{"compound": "amorphous indium gallium oxide with an atomic In:Ga ratio of 1:1", "system": "O atom (neighbours In at 2.14 Å (which has 6 O), In at 2.16 Å (4 O), In at 2.21 Å (5 O); 2.85 Å from the defect) at an O vacancy (charge +1; the missing O was bonded to 2 In and 1 Ga; nearest metals In at 2.1 Å, In at 2.3 Å, Ga at 3.3 Å, In at 3.4 Å and In at 3.6 Å)", "method": "HSE06 on r2SCAN geometries", "remark": "a learned potential made the glass; it may ionize in a larger cell; this form is never the stable one in HSE06", "net s spin on the atom (in its PAW sphere) [electrons]": 0.008, "net p spin on the atom (in its PAW sphere) [electrons]": 0.048}
{"compound": "amorphous In-Ga-Zn-O (In:Ga:Zn = 5:1:6)", "system": "O atom (neighbours In at 2.05 Å (which has 3 O), In at 2.08 Å (5 O), In at 2.22 Å (6 O); 3.63 Å from the defect) at an O vacancy (charge +1; the missing O was bonded to 2 In and 2 Zn; nearest metals In at 2.0 Å, Zn at 2.1 Å, In at 2.2 Å, Zn at 2.6 Å and Ga at 3.6 Å)", "method": "LAK on r2SCAN geometries", "remark": "a learned potential made the glass; this form is never the stable one in HSE06", "net s spin on the atom (in its PAW sphere) [electrons]": 0.004, "net p spin on the atom (in its PAW sphere) [electrons]": 0.066}
{"compound": "InGaZnO4 in the amorphous state", "system": "In atom (neighbours O at 2.07, 2.09, 2.11, 2.12 and 2.30 Å; nearest metal Zn at 3.02 Å; 5.78 Å from the defect) at an O vacancy holding one H (charge 0; as H on metal; the missing O was bonded to 1 Ga and 2 Zn; nearest metals Zn at 1.9 Å, Ga at 1.9 Å, Zn at 2.2 Å, Ga at 2.8 Å and Zn at 2.9 Å)", "method": "HSE06 on r2SCAN geometries", "remark": "a learned potential made the glass; the structure isn't a minimum in HSE06; this form is never the stable one in HSE06", "net s spin on the atom (in its PAW sphere) [electrons]": 0.001, "net p spin on the atom (in its PAW sphere) [electrons]": 0.002, "net d spin on the atom (in its PAW sphere) [electrons]": 0.002}
{"compound": "amorphous In-Ga-Zn-O (In:Ga:Zn = 1:3:6)", "system": "O atom (neighbours Ga at 1.82 Å (which has 4 O), Zn at 1.89 Å (4 O), Zn at 1.92 Å (4 O); 3.0 Å from the defect) at an O vacancy (charge +1; the missing O was bonded to 1 Ga and 2 Zn; nearest metals Zn at 1.8 Å, Ga at 1.8 Å, Ga at 2.8 Å, Zn at 2.9 Å and Zn at 3.4 Å)", "method": "LAK on r2SCAN geometries", "remark": "a learned potential made the glass; it may ionize in a larger cell; this form is never the stable one in HSE06", "net s spin on the atom (in its PAW sphere) [electrons]": 0.003, "net p spin on the atom (in its PAW sphere) [electrons]": 0.040}
{"compound": "amorphous indium gallium oxide with an atomic In:Ga ratio of 1:2", "system": "Ga atom (neighbours O at 1.78, 1.95 and 1.97 Å; nearest metal Ga at 2.92 Å; 4.09 Å from the defect) with the most spin in its sphere at an O vacancy (charge +1; the missing O was bonded to 1 In and 2 Ga; nearest metals Ga at 1.7 Å, In at 1.9 Å, Ga at 2.3 Å, In at 2.7 Å and Ga at 3.5 Å)", "method": "LAK on r2SCAN geometries", "remark": "a learned potential made the glass; this form is never the stable one in HSE06", "net s spin on the atom (in its PAW sphere) [electrons]": 0.146, "net p spin on the atom (in its PAW sphere) [electrons]": 0.110, "net d spin on the atom (in its PAW sphere) [electrons]": 0.001}
{"compound": "amorphous indium zinc oxide with an atomic In:Zn ratio of 1:5", "system": "Zn atom (neighbours O at 1.87, 1.92 and 2.00 Å; nearest metal In at 2.81 Å; 2.88 Å from the defect) at an O vacancy holding one H (charge 0; as H on metal; the missing O was bonded to 2 In and 1 Zn; nearest metals In at 2.3 Å, Zn at 2.5 Å, Zn at 2.6 Å, In at 2.7 Å and In at 2.8 Å)", "method": "r2SCAN", "remark": "a learned potential made the glass; the structure isn't a minimum in HSE06; this form is never the stable one in HSE06", "net s spin on the atom (in its PAW sphere) [electrons]": 0.031, "net p spin on the atom (in its PAW sphere) [electrons]": 0.052, "net d spin on the atom (in its PAW sphere) [electrons]": 0.017}
{"compound": "amorphous In-Ga-Zn-O (In:Ga:Zn = 1:3:2)", "system": "Zn atom (neighbours O at 1.92, 1.95 and 2.33 Å; H at 1.65 Å; nearest metal Zn at 2.90 Å; 1.65 Å from the defect) at an O vacancy holding one H (charge 0; as H on metal; the missing O was bonded to 1 In, 1 Ga and 1 Zn; nearest metals Zn at 1.8 Å, Ga at 1.8 Å, In at 2.5 Å, Ga at 3.1 Å and Zn at 3.2 Å)", "method": "r2SCAN", "remark": "a learned potential made the glass; this form is never the stable one in HSE06", "net s spin on the atom (in its PAW sphere) [electrons]": -0.002, "net p spin on the atom (in its PAW sphere) [electrons]": 0.012, "net d spin on the atom (in its PAW sphere) [electrons]": 0.015}
{"compound": "amorphous In-Ga-Zn-O (In:Ga:Zn = 2:2:1)", "system": "In atom (neighbours O at 2.11, 2.16, 2.16, 2.17, 2.28 and 2.39 Å; nearest metal Ga at 3.06 Å; 2.95 Å from the defect) at interstitial H (charge 0; as H on metal; nearest metals Zn at 1.7 Å, Ga at 1.9 Å, In at 2.9 Å, Ga at 3.1 Å and In at 3.1 Å)", "method": "HSE06 on r2SCAN geometries", "remark": "a learned potential made the glass; the structure isn't a minimum in HSE06; this form is never the stable one in HSE06", "net s spin on the atom (in its PAW sphere) [electrons]": -0.002, "net p spin on the atom (in its PAW sphere) [electrons]": -0.002, "net d spin on the atom (in its PAW sphere) [electrons]": -0.001}
{"compound": "amorphous In-Ga oxide (In:Ga = 1:5)", "system": "Ga atom (neighbours O at 1.85, 1.89 and 1.90 Å; H at 1.66 Å; nearest metal Ga at 2.75 Å; 1.66 Å from the defect) at an O vacancy holding one H (charge 0; as H on metal; the missing O was bonded to 3 Ga; nearest metals Ga at 1.8 Å, Ga at 1.9 Å, Ga at 2.2 Å, Ga at 3.3 Å and In at 3.9 Å)", "method": "r2SCAN", "remark": "a learned potential made the glass; the structure isn't a minimum in HSE06; this form is never the stable one in HSE06", "net s spin on the atom (in its PAW sphere) [electrons]": 0.012, "net p spin on the atom (in its PAW sphere) [electrons]": 0.017, "net d spin on the atom (in its PAW sphere) [electrons]": 0.009}
{"compound": "amorphous Ga-Zn oxide (Ga:Zn = 1:2)", "system": "Zn atom (neighbours O at 1.87, 1.89 and 1.97 Å; nearest metal Zn at 2.87 Å; 1.81 Å from the defect) at an O vacancy (charge +1; the missing O was bonded to 1 Ga and 3 Zn; nearest metals Ga at 1.7 Å, Zn at 1.8 Å, Zn at 2.6 Å, Zn at 2.6 Å and Zn at 3.5 Å)", "method": "LAK on r2SCAN geometries", "remark": "a learned potential made the glass; this form is never the stable one in HSE06", "net s spin on the atom (in its PAW sphere) [electrons]": 0.007, "net p spin on the atom (in its PAW sphere) [electrons]": 0.026, "net d spin on the atom (in its PAW sphere) [electrons]": 0.021}
{"compound": "amorphous In-Ga-Zn-O (In:Ga:Zn = 2:1:2)", "system": "In atom (neighbours O at 2.00, 2.05, 2.08 and 2.10 Å; nearest metal Ga at 3.39 Å; 3.41 Å from the defect) at interstitial H (charge 0; as H on metal; nearest metals Zn at 1.7 Å, Ga at 3.0 Å, Zn at 3.4 Å, In at 3.4 Å and In at 3.5 Å)", "method": "HSE06 on r2SCAN geometries", "remark": "a learned potential made the glass; the structure isn't a minimum in HSE06; this form is never the stable one in HSE06", "net s spin on the atom (in its PAW sphere) [electrons]": -0.001, "net p spin on the atom (in its PAW sphere) [electrons]": -0.001, "net d spin on the atom (in its PAW sphere) [electrons]": 0.000}
{"compound": "amorphous gallium zinc oxide with an atomic Ga:Zn ratio of 1:5", "system": "O atom (neighbours Zn at 1.95 Å (which has 3 O), Zn at 1.96 Å (4 O), Zn at 2.10 Å (4 O), Zn at 2.17 Å (5 O); 2.36 Å from the defect) at an O vacancy (charge +1; the missing O was bonded to 1 Ga and 2 Zn; nearest metals Zn at 1.5 Å, Zn at 1.8 Å, Ga at 2.9 Å, Zn at 3.0 Å and Zn at 3.5 Å)", "method": "LAK on r2SCAN geometries", "remark": "a learned potential made the glass; it may ionize in a larger cell; this form is never the stable one in HSE06", "net s spin on the atom (in its PAW sphere) [electrons]": 0.007, "net p spin on the atom (in its PAW sphere) [electrons]": 0.062}
{"compound": "amorphous In-Ga-Zn-O (In:Ga:Zn = 3:2:1)", "system": "O atom (neighbours Zn at 2.02 Å (which has 4 O), In at 2.20 Å (5 O), In at 2.26 Å (4 O), In at 2.28 Å (6 O); 2.2 Å from the defect) at an O vacancy (charge +1; the missing O was bonded to 3 In and 1 Ga; nearest metals In at 1.6 Å, Ga at 2.0 Å, In at 2.5 Å, In at 2.7 Å and Zn at 3.3 Å)", "method": "LAK on r2SCAN geometries", "remark": "a learned potential made the glass; it may ionize in a larger cell; this form is never the stable one in HSE06", "net s spin on the atom (in its PAW sphere) [electrons]": 0.010, "net p spin on the atom (in its PAW sphere) [electrons]": 0.021}
{"compound": "amorphous indium zinc oxide with an atomic In:Zn ratio of 1:3", "system": "O atom (neighbours Zn at 1.98 Å (which has 3 O), Zn at 1.99 Å (5 O), Zn at 2.00 Å (5 O), Zn at 2.01 Å (4 O); 2.72 Å from the defect) at an O vacancy holding two H (charge +1; as two H on metals; the missing O was bonded to 1 In and 3 Zn; nearest metals Zn at 1.9 Å, Zn at 2.1 Å, Zn at 2.2 Å, In at 2.4 Å and Zn at 3.0 Å)", "method": "r2SCAN", "remark": "a learned potential made the glass; the structure isn't a minimum in HSE06; this form is never the stable one in HSE06", "net s spin on the atom (in its PAW sphere) [electrons]": 0.001, "net p spin on the atom (in its PAW sphere) [electrons]": 0.061}
{"compound": "amorphous gallium zinc oxide with an atomic Ga:Zn ratio of 2:1", "system": "O atom (neighbours Ga at 1.85 Å (which has 4 O), Ga at 1.88 Å (3 O), Zn at 1.98 Å (4 O); 2.8 Å from the defect) at an O vacancy (charge +1; the missing O was bonded to 3 Ga; nearest metals Ga at 1.6 Å, Ga at 1.9 Å, Ga at 2.1 Å, Zn at 3.2 Å and Ga at 3.2 Å)", "method": "LAK on r2SCAN geometries", "remark": "a learned potential made the glass; this form is never the stable one in HSE06", "net s spin on the atom (in its PAW sphere) [electrons]": 0.007, "net p spin on the atom (in its PAW sphere) [electrons]": 0.071}
{"compound": "amorphous Ga-Zn oxide (Ga:Zn = 1:1)", "system": "H atom (neighbours Ga at 1.62 Å (which has 3 O), Zn at 1.93 Å (3 O); nearest O at 2.77 and 2.92 Å) at an O vacancy holding one H (charge 0; as H on metal; the missing O was bonded to 2 Ga and 1 Zn; nearest metals Zn at 1.8 Å, Ga at 1.9 Å, Ga at 2.1 Å, Zn at 3.4 Å and Ga at 3.5 Å)", "method": "r2SCAN", "remark": "a learned potential made the glass; this form is never the stable one in HSE06", "net s spin on the atom (in its PAW sphere) [electrons]": 0.017}
{"compound": "amorphous indium gallium oxide with an atomic In:Ga ratio of 2:1", "system": "In atom (neighbours O at 2.09, 2.14, 2.18, 2.26 and 2.31 Å; nearest metal Ga at 3.18 Å; 2.24 Å from the defect) at an O vacancy (charge +1; the missing O was bonded to 2 In and 1 Ga; nearest metals Ga at 1.8 Å, In at 2.2 Å, In at 2.6 Å, In at 3.2 Å and In at 3.4 Å)", "method": "HSE06 on r2SCAN geometries", "remark": "a learned potential made the glass; it may ionize in a larger cell; this form is never the stable one in HSE06", "net s spin on the atom (in its PAW sphere) [electrons]": 0.032, "net p spin on the atom (in its PAW sphere) [electrons]": 0.021, "net d spin on the atom (in its PAW sphere) [electrons]": 0.009}
{"compound": "Ga2O3 in the amorphous state", "system": "Ga atom (neighbours O at 1.88, 1.94, 2.08 and 2.31 Å; nearest metal Ga at 2.99 Å; 1.89 Å from the defect) with the most spin in its sphere at an O vacancy (charge +1; the missing O was bonded to 3 Ga; nearest metals Ga at 1.9 Å, Ga at 2.3 Å, Ga at 2.9 Å, Ga at 3.2 Å and Ga at 3.5 Å)", "method": "HSE06 on r2SCAN geometries", "remark": "a learned potential made the glass; this form is never the stable one in HSE06", "net s spin on the atom (in its PAW sphere) [electrons]": 0.214, "net p spin on the atom (in its PAW sphere) [electrons]": 0.127, "net d spin on the atom (in its PAW sphere) [electrons]": 0.003}
{"compound": "amorphous In-Ga-Zn-O (In:Ga:Zn = 3:1:2)", "system": "In atom (neighbours O at 2.11, 2.11 and 2.14 Å; nearest metal In at 3.16 Å; 1.76 Å from the defect) with the most spin in its sphere at an O vacancy (charge +1; the missing O was bonded to 1 In, 1 Ga and 2 Zn; nearest metals In at 1.8 Å, Zn at 2.2 Å, Zn at 2.6 Å, Ga at 3.0 Å and Ga at 3.6 Å)", "method": "LAK on r2SCAN geometries", "remark": "a learned potential made the glass; this form is never the stable one in HSE06", "net s spin on the atom (in its PAW sphere) [electrons]": 0.160, "net p spin on the atom (in its PAW sphere) [electrons]": 0.093, "net d spin on the atom (in its PAW sphere) [electrons]": -0.004}
{"compound": "amorphous In-Ga-Zn oxide (In:Ga:Zn = 2:1:3)", "system": "O atom (neighbours Zn at 2.02 Å (which has 4 O), In at 2.11 Å (4 O), In at 2.24 Å (6 O), In at 2.30 Å (6 O); 5.44 Å from the defect) at an O vacancy (charge +1; the missing O was bonded to 2 In, 1 Ga and 1 Zn; nearest metals In at 2.4 Å, In at 2.4 Å, Zn at 2.5 Å, Ga at 2.7 Å and Ga at 3.2 Å)", "method": "LAK on r2SCAN geometries", "remark": "a learned potential made the glass; it may ionize in a larger cell; this form is never the stable one in HSE06", "net s spin on the atom (in its PAW sphere) [electrons]": 0.007, "net p spin on the atom (in its PAW sphere) [electrons]": 0.065}
{"compound": "amorphous In-Ga-Zn-O (In:Ga:Zn = 1:1:2)", "system": "In atom (neighbours O at 2.10, 2.13, 2.15, 2.21 and 2.38 Å; nearest metal Zn at 3.00 Å; 2.2 Å from the defect) at an O vacancy (charge +1; the missing O was bonded to 1 In and 2 Zn; nearest metals Zn at 1.7 Å, Zn at 2.2 Å, In at 2.2 Å, Zn at 2.8 Å and In at 3.2 Å)", "method": "HSE06 on r2SCAN geometries", "remark": "a learned potential made the glass; it may ionize in a larger cell; this form is never the stable one in HSE06", "net s spin on the atom (in its PAW sphere) [electrons]": 0.028, "net p spin on the atom (in its PAW sphere) [electrons]": 0.018, "net d spin on the atom (in its PAW sphere) [electrons]": 0.007}
{"compound": "amorphous gallium zinc oxide with an atomic Ga:Zn ratio of 5:1", "system": "H atom (neighbours Ga at 1.56 Å (which has 3 O), Zn at 1.98 Å (4 O), Zn at 2.03 Å (4 O); nearest O at 2.36 and 2.45 Å) at an O vacancy holding one H (charge 0; as H on metal; the missing O was bonded to 2 Ga and 2 Zn; nearest metals Zn at 1.8 Å, Ga at 1.9 Å, Zn at 2.2 Å, Ga at 2.3 Å and Ga at 3.2 Å)", "method": "r2SCAN", "remark": "a learned potential made the glass; this form is never the stable one in HSE06", "net s spin on the atom (in its PAW sphere) [electrons]": 0.003}
{"compound": "amorphous In-Ga-Zn-O (In:Ga:Zn = 1:2:1)", "system": "O atom (neighbours Ga at 1.85 Å (which has 4 O), Zn at 1.94 Å (4 O), In at 2.21 Å (6 O); H at 2.11 Å; 2.11 Å from the defect) at interstitial H (charge 0; as H on metal; nearest metals Zn at 1.8 Å, Ga at 2.2 Å, In at 3.2 Å, In at 3.3 Å and Ga at 3.3 Å)", "method": "LAK on r2SCAN geometries", "remark": "a learned potential made the glass; the structure isn't a minimum in HSE06; this form is never the stable one in HSE06", "net s spin on the atom (in its PAW sphere) [electrons]": 0.010, "net p spin on the atom (in its PAW sphere) [electrons]": 0.195}
{"compound": "amorphous indium zinc oxide with an atomic In:Zn ratio of 1:2", "system": "In atom (neighbours O at 2.12, 2.14, 2.18, 2.23, 2.31 and 2.32 Å; nearest metal Zn at 3.00 Å; 4.84 Å from the defect) at an O vacancy (charge +1; the missing O was bonded to 2 In and 2 Zn; nearest metals In at 2.0 Å, Zn at 2.3 Å, Zn at 2.5 Å, In at 2.7 Å and Zn at 3.2 Å)", "method": "HSE06 on r2SCAN geometries", "remark": "a learned potential made the glass; it may ionize in a larger cell; this form is never the stable one in HSE06", "net s spin on the atom (in its PAW sphere) [electrons]": 0.003, "net p spin on the atom (in its PAW sphere) [electrons]": 0.000, "net d spin on the atom (in its PAW sphere) [electrons]": 0.001}
{"compound": "amorphous indium gallium oxide with an atomic In:Ga ratio of 3:1", "system": "Ga atom (neighbours O at 1.81, 1.84 and 1.89 Å; nearest metal In at 2.95 Å; 1.78 Å from the defect) with the most spin in its sphere at an O vacancy (charge +1; the missing O was bonded to 3 In and 1 Ga; nearest metals Ga at 1.8 Å, In at 2.3 Å, In at 2.4 Å, In at 3.2 Å and In at 3.7 Å)", "method": "HSE06 on r2SCAN geometries", "remark": "a learned potential made the glass; it may ionize in a larger cell; this form is never the stable one in HSE06", "net s spin on the atom (in its PAW sphere) [electrons]": 0.077, "net p spin on the atom (in its PAW sphere) [electrons]": 0.079, "net d spin on the atom (in its PAW sphere) [electrons]": 0.011}
{"compound": "amorphous In-Ga-Zn-O (In:Ga:Zn = 2:3:1)", "system": "O atom (neighbours Ga at 2.05 Å (which has 5 O), In at 2.14 Å (5 O), In at 2.16 Å (6 O), In at 2.25 Å (4 O); 5.12 Å from the defect) at an O vacancy holding one H (charge 0; as H on metal; the missing O was bonded to 1 In and 2 Ga; nearest metals In at 2.0 Å, Zn at 2.2 Å, In at 3.1 Å, Ga at 3.2 Å and Ga at 3.2 Å)", "method": "LAK on r2SCAN geometries", "remark": "a learned potential made the glass; this form is never the stable one in HSE06", "net s spin on the atom (in its PAW sphere) [electrons]": 0.007, "net p spin on the atom (in its PAW sphere) [electrons]": 0.063}
{"compound": "amorphous In-Ga-Zn-O (In:Ga:Zn = 3:1:1)", "system": "In atom (neighbours O at 2.04, 2.07, 2.12 and 2.14 Å; nearest metal In at 3.26 Å; 2.08 Å from the defect) with the most spin in its sphere at an O vacancy (charge +1; the missing O was bonded to 3 In; nearest metals In at 2.1 Å, In at 2.1 Å, In at 2.1 Å, Ga at 3.5 Å and In at 3.8 Å)", "method": "r2SCAN", "remark": "a learned potential made the glass; this form is never the stable one in HSE06", "net s spin on the atom (in its PAW sphere) [electrons]": 0.039, "net p spin on the atom (in its PAW sphere) [electrons]": 0.035, "net d spin on the atom (in its PAW sphere) [electrons]": 0.013}